gas-phase oxidative addition WCp2 + H2 → WH2Cp2
functional: transition-state theory with Eckart tunneling on ωB97M-V//ωB97X-D3(BJ)
remark: this method missed its lab check on rates; spin-contaminated; needs a change of spin, so may be far slower; may be far slower at low pressure; strong spin-orbit coupling is left out
log10 of the reaction probability per collision (100 °C, singlet path, high-pressure limit): -9.1
log10 of the reaction probability per collision (200 °C, singlet path, high-pressure limit): -7.8
log10 of the reaction probability per collision (300 °C, singlet path, high-pressure limit): -6.8
log10 of the reaction probability per collision (400 °C, singlet path, high-pressure limit): -6.1

clean W(110), reaction Mo(C6H6)2 → C12H11Mo* + H* (by C-H scission) at a full inhibitor layer of bis(dimethylamino)dimethylsilane (bound by SiMe2(NMe2)2 → SiC4H12N* + C2H6N*; 1.3 per nm²), less one molecule per cell,, surface cell area 1.48 nm², p = 10 Pa
functional: transition-state theory on r2SCAN+rVV10
remark: not checked against measurements; a structure isn't fully relaxed; with estimated vibrations
log10 of the reaction probability per collision (250 °C): 0.0

clean Mo(110), reaction HfCpCl3 → Hf(C5H5)Cl2* + Cl* (HfCpCl3 = trichloro(cyclopentadienyl)hafnium), surface cell area 1.12 nm², p = 10 Pa
functional: transition-state theory on rev-vdW-DF2//r2SCAN+rVV10
remark: this method missed its lab check on sticking probabilities; an upper limit; no saddle was found
log10 of the reaction probability per collision (250 °C): 0.0

exchange reaction SiHCl$_{3}$(g) + AlH(CH$_{3}$)$_{2}$(g) → SiH$_{2}$Cl$_{2}$(g) + Al(CH$_{3}$)$_{2}$Cl(g)
functional: transition-state theory with Eckart tunneling on ωB97M-V//ωB97X-D3(BJ)
remark: not checked against measurements; overstated, as the saddle lies below the reactants
log10 of the reaction probability per collision (100 °C, high-pressure limit): -6.0
log10 of the reaction probability per collision (200 °C, high-pressure limit): -6.0
log10 of the reaction probability per collision (300 °C, high-pressure limit): -5.9
log10 of the reaction probability per collision (400 °C, high-pressure limit): -5.8

gas-phase reaction MoOF4 + Si(OOH)(OSiH3)3 → Mo(OOSi(OSiH3)3)(OH)F4, second reactant: a molecular model of a hydroperoxide; surface modeled: silica
functional: transition-state theory with Eckart tunneling on ωB97M-V//ωB97X-D3(BJ)
remark: not checked against measurements; another of the model's groups binds in the highest saddle, which may lie too low
log10 of the reaction probability per collision (100 °C, high-pressure limit): -19.2
log10 of the reaction probability per collision (200 °C, high-pressure limit): -16.8
log10 of the reaction probability per collision (300 °C, high-pressure limit): -15.2
log10 of the reaction probability per collision (400 °C, high-pressure limit): -14.0

OH- and H-passivated Si(100)-(2×1) with one of each on every dimer and the OH groups lined up on a single side of the row, reaction O-[C3H9Si]* + Ru(EtCp)2 → O-Ru(EtCp)* + [C3H9Si]EtCp (Ru(EtCp)2 = bis(ethylcyclopentadienyl)ruthenium) at a full inhibitor layer of (dimethylamino)trimethylsilane (bound by SiMe3(NMe2) + H* → SiC3H9* + C2H7N; 3.4 per nm²), surface cell area 1.18 nm², p = 10 Pa
functional: transition-state theory on HSE06-D3(BJ)//r2SCAN+rVV10
remark: not checked against measurements; from a constrained structure, not a true saddle; with estimated vibrations
log10 of the reaction probability per collision (250 °C): -68.3

amorphous Si$_{3}$N$_{4}$ with 4.3×10¹⁴ cm⁻² NH$_{2}$ and 4.3×10¹⁴ cm⁻² NH, reaction N-H* + Ru(acac)3 → N-Ru(acac)2* + Hacac (Ru(acac)3 = tris(acetylacetonato)ruthenium) at a full inhibitor layer of acetic acid (bound by AcOH + NH2* → C2H3O2* + NH3; 4.3 per nm²), surface cell area 1.16 nm², p = 10 Pa
functional: transition-state theory on rev-vdW-DF2//r2SCAN+rVV10
remark: not checked against measurements; from a constrained structure, not a true saddle; its edge-sharing tetrahedra may be unusually reactive; one patch of a glass that a learned potential made; the slab has a lower form; with estimated vibrations
log10 of the reaction probability per collision (250 °C): -39.7

amorphous SiO2 with 4.1 OH per nm², reaction [C4H9O3P]H* + Hf(NEtMe)4 → [C4H9O3P]Hf(NEtMe)3* + HNEtMe (Hf(NEtMe)4 = tetrakis(ethylmethylamido)hafnium) at a full inhibitor layer of butylphosphonic acid (bound by BuPO3H2 + OH* → PC4H10O3* + H2O; 3.4 per nm²), less one molecule per cell,, 1.45 nm² cell, gas at 10 Pa
functional: transition-state theory on optB88-vdW//r2SCAN+rVV10
remark: not checked against measurements; an upper limit; one patch of a glass that a learned potential made; the slab has a lower form; with estimated vibrations
log10 of the reaction probability per collision (250 °C): 0.0

clean Ru(0001), reaction RuO4 → RuO3* + O* at a full inhibitor layer of aniline (bound by aniline → C6H6N* + ½ H2; 1.9 per nm²), surface cell area 1.57 nm², p = 10 Pa
functional: transition-state theory on optB88-vdW//r2SCAN+rVV10
remark: not checked against measurements; an upper limit; with estimated vibrations
log10 of the reaction probability per collision (250 °C): 0.0

exchange reaction MoOCl$_{4}$(g) + Zn(C$_{2}$H$_{5}$)$_{2}$(g) → MoO(C$_{2}$H$_{5}$)Cl$_{3}$(g) + Zn(C$_{2}$H$_{5}$)Cl(g)
functional: transition-state theory with Eckart tunneling on ωB97M-V//ωB97X-D3(BJ) (ωB97X-V for some structures)
remark: not checked against measurements; overstated, as the saddle lies below the reactants
log10 of the reaction probability per collision (100 °C, high-pressure limit): -3.6
log10 of the reaction probability per collision (200 °C, high-pressure limit): -4.1
log10 of the reaction probability per collision (300 °C, high-pressure limit): -4.4
log10 of the reaction probability per collision (400 °C, high-pressure limit): -4.6

a-Ta$_{2}$O$_{5}$ with an OH site density of 4.7 sites/nm², reaction O-H* + Hf(NMe2)4 → O-Hf(NMe2)3* + HNMe2 (Hf(NMe2)4 = tetrakis(dimethylamido)hafnium), surface cell area 1.27 nm², p = 10 Pa
functional: transition-state theory on ωB97M-V//r2SCAN+rVV10
remark: r2SCAN+rVV10 missed its lab check on sticking probabilities; an upper limit; no saddle was found; one patch of a glass that a learned potential made; the slab has a lower form; with estimated vibrations
log10 of the reaction probability per collision (250 °C): 0.0

protonolysis reaction Al(CH$_{3}$)$_{2}$Cl(g) + HCOOH(g) → Al(HCOO)(CH$_{3}$)$_{2}$(g) + HCl(g)
functional: transition-state theory with Eckart tunneling on ωB97M-V//ωB97X-D3(BJ)
remark: this method missed its lab check on rates; overstated, as the saddle lies below the reactants
log10 of the reaction probability per collision (100 °C, high-pressure limit): -2.5
log10 of the reaction probability per collision (200 °C, high-pressure limit): -3.0
log10 of the reaction probability per collision (300 °C, high-pressure limit): -3.3
log10 of the reaction probability per collision (400 °C, high-pressure limit): -3.4

protonolysis reaction IrF$_{6}$(g) + HCOOH(g) → Ir(HCOO)F$_{5}$(g) + HF(g)
functional: transition-state theory with Eckart tunneling on ωB97M-V//ωB97X-D3(BJ)
remark: this method missed its lab check on rates; strong spin-orbit coupling is left out
log10 of the reaction probability per collision (100 °C, high-pressure limit): -19.3
log10 of the reaction probability per collision (200 °C, high-pressure limit): -15.8
log10 of the reaction probability per collision (300 °C, high-pressure limit): -13.5
log10 of the reaction probability per collision (400 °C, high-pressure limit): -11.9

protonolysis reaction SiH$_{2}$Cl$_{2}$(g) + HI(g) → SiH$_{2}$ClI(g) + HCl(g)
functional: transition-state theory with Eckart tunneling on ωB97M-V//ωB97X-D3(BJ)
remark: this method missed its lab check on rates
log10 of the reaction probability per collision (100 °C, high-pressure limit): -25.4
log10 of the reaction probability per collision (200 °C, high-pressure limit): -20.7
log10 of the reaction probability per collision (300 °C, high-pressure limit): -17.7
log10 of the reaction probability per collision (400 °C, high-pressure limit): -15.6

the gas-phase protolysis BBr3 + CH3OH → BBr2OCH3 + HBr
functional: transition-state theory with Eckart tunneling on ωB97M-V//ωB97X-D3(BJ)
remark: this method missed its lab check on rates
log10 of the reaction probability per collision (100 °C, high-pressure limit): -5.9
log10 of the reaction probability per collision (200 °C, high-pressure limit): -5.7
log10 of the reaction probability per collision (300 °C, high-pressure limit): -5.6
log10 of the reaction probability per collision (400 °C, high-pressure limit): -5.4

silylation channel of the gas-phase NiCl$_{2}$ + SiH$_{4}$ reaction leading to Ni(SiH$_{3}$)Cl + HCl
functional: transition-state theory with Eckart tunneling on ωB97M-V//ωB97X-D3(BJ)
remark: not checked against measurements
log10 of the reaction probability per collision (100 °C, high-pressure limit): -18.1
log10 of the reaction probability per collision (200 °C, high-pressure limit): -14.7
log10 of the reaction probability per collision (300 °C, high-pressure limit): -12.4
log10 of the reaction probability per collision (400 °C, high-pressure limit): -10.8

clean TiN(100), reaction MoCl5 → MoCl4* + Cl* at a full inhibitor layer of 1-hexyne (bound by BuCCH → C6H9* + ½ H2; 5.6 per nm²), less one molecule per cell,, surface cell area 1.78 nm², p = 10 Pa
functional: transition-state theory on r2SCAN+rVV10
remark: not checked against measurements; from a constrained structure, not a true saddle; the inhibitors move aside, over an unknown barrier; the top may be a constrained point on the way into the layer; with estimated vibrations
log10 of the reaction probability per collision (400 °C): 0.0

exchange reaction PtCl2(CO)2(g) + SiH2I2(g) → PtClI(CO)2(g) + SiH2ClI(g)
functional: transition-state theory with Eckart tunneling on ωB97M-V//ωB97X-D3(BJ)
remark: not checked against measurements
log10 of the reaction probability per collision (100 °C, high-pressure limit): -16.1
log10 of the reaction probability per collision (200 °C, high-pressure limit): -13.9
log10 of the reaction probability per collision (300 °C, high-pressure limit): -12.5
log10 of the reaction probability per collision (400 °C, high-pressure limit): -11.5

the gas-phase reaction SiCl3(CH2CH2CH3) + cyclo[CH2SiH2CH2SiH2] → SiCl2(CH2CH2CH3)(CH2SiH2CH2SiH2Cl), second reactant: a molecular model of a carbosilane ring of two Si; surface modeled: a low-k organosilicate
functional: transition-state theory with Eckart tunneling on ωB97M-V//ωB97X-D3(BJ)
remark: not checked against measurements
log10 of the reaction probability per collision (100 °C, high-pressure limit): -31.0
log10 of the reaction probability per collision (200 °C, high-pressure limit): -25.9
log10 of the reaction probability per collision (300 °C, high-pressure limit): -22.5
log10 of the reaction probability per collision (400 °C, high-pressure limit): -20.1

the gas-phase reaction WCl5 + cyclo[OSiH2OSiH2OSiH2] → W(OSiH2OSiH2OSiH2Cl)Cl4, second reactant: a molecular model of a siloxane ring of three Si; surface modeled: silica
functional: transition-state theory with Eckart tunneling on ωB97M-V//ωB97X-D3(BJ)
remark: not checked against measurements; strong spin-orbit coupling is left out
log10 of the reaction probability per collision (100 °C, high-pressure limit): -10.4
log10 of the reaction probability per collision (200 °C, high-pressure limit): -9.4
log10 of the reaction probability per collision (300 °C, high-pressure limit): -8.7
log10 of the reaction probability per collision (400 °C, high-pressure limit): -8.1

gas-phase protolysis Pt(MeCp)(CH3)3 + H2O2 → Pt(MeCp)(CH3)2(OOH) + CH4
functional: transition-state theory with Eckart tunneling on ωB97M-V//ωB97X-D3(BJ)
remark: this method missed its lab check on rates
log10 of the reaction probability per collision (100 °C, high-pressure limit): -28.6
log10 of the reaction probability per collision (200 °C, high-pressure limit): -23.9
log10 of the reaction probability per collision (300 °C, high-pressure limit): -20.7
log10 of the reaction probability per collision (400 °C, high-pressure limit): -18.4

gas-phase ligand exchange Rh(MeCp)(chd) + AlH3 → RhH(chd) + AlH2(MeCp), chd: 1,3-cyclohexadiene
functional: transition-state theory with Eckart tunneling on ωB97M-V//ωB97X-D3(BJ)
remark: not checked against measurements; in ωB97M-V at 300 °C it's limited by the products' separation, so only an upper bound; one step's saddle wasn't found in DFT
log10 of the reaction probability per collision (100 °C, high-pressure limit): -18.0
log10 of the reaction probability per collision (200 °C, high-pressure limit): -13.6
log10 of the reaction probability per collision (300 °C, high-pressure limit): -10.7
log10 of the reaction probability per collision (400 °C, high-pressure limit): -8.7

a-Al$_{2}$O$_{3}$ with an OH site density of 7.2 sites/nm², reaction [C4H9O3P]H* + MoO2Cl2 → [C4H9O3P]MoO2Cl* + HCl at a full inhibitor layer of butylphosphonic acid (bound by BuPO3H2 + OH* → PC4H10O3* + H2O; 5.4 per nm²), less one molecule per cell,, surface cell area 1.11 nm², p = 10 Pa
functional: transition-state theory on optB88-vdW//r2SCAN+rVV10
remark: not checked against measurements; no saddle was found; one patch of a glass that a learned potential made; the products lie above the transition state; the reference layer relaxed to a lower form; the slab has a lower form; with estimated vibrations
log10 of the reaction probability per collision (400 °C): -1.7

the gas-phase protolysis WOF4 + N2H4 → WO(NH2NH)F3 + HF
functional: transition-state theory with Eckart tunneling on ωB97M-V//ωB97X-D3(BJ)
remark: this method missed its lab check on rates
log10 of the reaction probability per collision (100 °C, high-pressure limit): -6.8
log10 of the reaction probability per collision (200 °C, high-pressure limit): -6.5
log10 of the reaction probability per collision (300 °C, high-pressure limit): -6.3
log10 of the reaction probability per collision (400 °C, high-pressure limit): -6.2

the gas-phase reaction MoCl5 + Si(OCH3)(OSiH3)3 → Mo(CH3O)Cl4 + SiCl(OSiH3)3, second reactant: a molecular model of a methoxy group; surface modeled: silica
functional: transition-state theory with Eckart tunneling on ωB97M-V//ωB97X-D3(BJ)
remark: not checked against measurements
log10 of the reaction probability per collision (100 °C, high-pressure limit): -13.0
log10 of the reaction probability per collision (200 °C, high-pressure limit): -12.0
log10 of the reaction probability per collision (300 °C, high-pressure limit): -11.3
log10 of the reaction probability per collision (400 °C, high-pressure limit): -10.8

gas-phase reaction MoOF4 + Si(NH2)(OSiH3)3 → Mo(NHSi(OSiH3)3)(OH)F4, second reactant: a molecular model of an amino group on oxide; surface modeled: silicon oxynitride
functional: transition-state theory with Eckart tunneling on ωB97M-V//ωB97X-D3(BJ)
remark: not checked against measurements
log10 of the reaction probability per collision (100 °C, high-pressure limit): -26.2
log10 of the reaction probability per collision (200 °C, high-pressure limit): -22.3
log10 of the reaction probability per collision (300 °C, high-pressure limit): -19.8
log10 of the reaction probability per collision (400 °C, high-pressure limit): -17.9

vapor-phase conversion of MoCl$_{4}$ into MoH(NH$_{2}$)Cl$_{4}$ via NH$_{3}$ oxidative addition
functional: transition-state theory with Eckart tunneling on ωB97M-V//ωB97X-D3(BJ)
remark: this method missed its lab check on rates; needs a change of spin, so may be far slower; may be far slower at low pressure
log10 of the reaction probability per collision (100 °C, singlet path, high-pressure limit): -29.9
log10 of the reaction probability per collision (200 °C, singlet path, high-pressure limit): -24.6
log10 of the reaction probability per collision (300 °C, singlet path, high-pressure limit): -21.1
log10 of the reaction probability per collision (400 °C, singlet path, high-pressure limit): -18.5

AlN(0001) with 3/4 ML NH$_{2}$ and 1/4 ML NH$_{3}$ on the top-layer Al atoms, reaction N-H* + MoO2Cl2 → N-MoO2Cl* + HCl, surface cell area 1.00 nm², p = 10 Pa
functional: transition-state theory on ωB97M-V//r2SCAN+rVV10
remark: r2SCAN+rVV10 missed its lab check on sticking probabilities; a higher saddle may lie on the way; a lower path may exist; other bonds change too; the polar slab has an unscreened field; the saddle may be that of another motion
log10 of the reaction probability per collision (250 °C): -6.6

exchange reaction WOCl$_{4}$(g) + AlH(CH$_{3}$)$_{2}$(g) → WH(O)Cl$_{3}$(g) + Al(CH$_{3}$)$_{2}$Cl(g)
functional: transition-state theory with Eckart tunneling on ωB97M-V//ωB97X-D3(BJ)
remark: not checked against measurements; in ωB97M-V at 300 °C it's limited by collisions, so only an upper bound; one step's saddle wasn't found in DFT; overstated, as the saddle lies below the reactants
log10 of the reaction probability per collision (100 °C, high-pressure limit): 0.0
log10 of the reaction probability per collision (200 °C, high-pressure limit): 0.0
log10 of the reaction probability per collision (300 °C, high-pressure limit): 0.0
log10 of the reaction probability per collision (400 °C, high-pressure limit): 0.0

the gas-phase silylation Ga(CH3)3 + Si2H6 → Ga(SiH3)(CH3)2 + SiH3CH3
functional: transition-state theory with Eckart tunneling on ωB97M-V//ωB97X-D3(BJ)
remark: not checked against measurements
log10 of the reaction probability per collision (100 °C, high-pressure limit): -25.3
log10 of the reaction probability per collision (200 °C, high-pressure limit): -21.1
log10 of the reaction probability per collision (300 °C, high-pressure limit): -18.4
log10 of the reaction probability per collision (400 °C, high-pressure limit): -16.4

a-Si$_{2}$N$_{2}$O surface with 1.7 NH$_{2}$ nm⁻², 3.4 OH nm⁻² and 3.4 NH nm⁻², reaction N-H* + BCl3 → N-BCl2* + HCl, surface cell area 1.18 nm², p = 10 Pa
functional: transition-state theory on rev-vdW-DF2//r2SCAN+rVV10
remark: this method missed its lab check on sticking probabilities; its edge-sharing tetrahedra may be unusually reactive; one patch of a glass that a learned potential made; the slab has a lower form; with estimated vibrations
log10 of the reaction probability per collision (250 °C): 0.0

the gas-phase reaction Ru(cyclo[CHCHCHCHN])(EtCp) + Si(OH)4 → Ru(cyclo[CHCHCHCHN])(OSi(OH)3) + EtCpH, second reactant: a molecular model of a silanol, in a model with no Si-H; surface modeled: silica; EtCpH: 1-ethylcyclopentadiene
functional: transition-state theory with Eckart tunneling on ωB97M-V//ωB97X-D3(BJ)
remark: not checked against measurements
log10 of the reaction probability per collision (100 °C, high-pressure limit): -31.8
log10 of the reaction probability per collision (200 °C, high-pressure limit): -26.2
log10 of the reaction probability per collision (300 °C, high-pressure limit): -22.8
log10 of the reaction probability per collision (400 °C, high-pressure limit): -20.4